Computed values

* Cu<sub>11</sub>ZnGa<sub>4</sub> (Cmm2): r²SCAN shear modulus 49 GPa, Young's modulus 131 GPa
* Sr<sub>6</sub>WO<sub>6</sub>F<sub>6</sub> (R-3): r2SCAN+rVV10 shear modulus 39 GPa, Young's modulus 101 GPa
* FeAsO<sub>3</sub> (C2/m): r2SCAN+U shear modulus 7 GPa, Young's modulus 20 GPa
* hafnium tungstate (C2/m): r²SCAN shear modulus 25 GPa, Young's modulus 55 GPa
* KV<sub>2</sub>Mo<sub>2</sub>O<sub>8</sub>(AsO<sub>4</sub>) (P1): r2SCAN+rVV10 shear modulus 29 GPa, Young's modulus 67 GPa
* Ag<sub>2</sub>Hg<sub>2</sub>NiF<sub>18</sub> (P-3): r2SCAN+rVV10 shear modulus 9 GPa, Young's modulus 23 GPa
* Ce<sub>3</sub>Ru<sub>2</sub>ZnN (Fd-3m): PBEsol shear modulus 28 GPa, Young's modulus 77 GPa
* grossite monocalcium dialuminate: r2SCAN+rVV10 shear modulus 48 GPa, Young's modulus 128 GPa
* BaCuGeN (P4/nmm): PBEsol shear modulus 29 GPa, Young's modulus 78 GPa
* NaTiW<sub>5</sub>Si<sub>12</sub>N<sub>24</sub> (Pmm2): r2SCAN+rVV10 shear modulus 57 GPa, Young's modulus 146 GPa
* D023-ZrGa3 (I4/mmm): r²SCAN shear modulus 77 GPa, Young's modulus 187 GPa
* ThAl<sub>3</sub> (P6<sub>3</sub>/mmc): r²SCAN shear modulus 46 GPa, Young's modulus 117 GPa
* Mo3B2 (P4/mbm): r²SCAN shear modulus 185 GPa, Young's modulus 463 GPa
* TaMoB<sub>2</sub> (Amm2): r²SCAN shear modulus 210 GPa, Young's modulus 514 GPa
* ZnGaO(BO<sub>3</sub>) (Pnma): r²SCAN shear modulus 68 GPa, Young's modulus 182 GPa
* TlZr4Te5 (P-6m2): r2SCAN+rVV10 shear modulus 38 GPa, Young's modulus 96 GPa
* manganese(II) niobate (P2<sub>1</sub>/c): r²SCAN shear modulus 39 GPa, Young's modulus 104 GPa
* HfW<sub>7</sub>N<sub>12</sub> (P-31m): r²SCAN shear modulus 182 GPa, Young's modulus 445 GPa
* disodium disilicate (Pccn): r²SCAN shear modulus 37 GPa, Young's modulus 89 GPa [measured: Na2Si2O5 (amorphous): shear modulus 22.9 GPa, Young's modulus 60.3 GPa]
* Ti3Mo2GeC4 (P63/mmc): PBEsol shear modulus 142 GPa, Young's modulus 357 GPa
* CoNiSi (Pnma): r²SCAN shear modulus 106 GPa, Young's modulus 276 GPa
* WMo<sub>2</sub>C<sub>3</sub> (P6<sub>3</sub>/mmc): r²SCAN shear modulus 197 GPa, Young's modulus 499 GPa
* Cs2Ni2Cu4P5 (I4/mmm): PBEsol shear modulus 29 GPa, Young's modulus 74 GPa
* Tc8NiPd (Amm2): r²SCAN shear modulus 144 GPa, Young's modulus 373 GPa